With PBEsol, we obtain for tetragonal Cd₂SnSiN₄ in I4̄, #82 a formation energy of -0.2 eV per atom.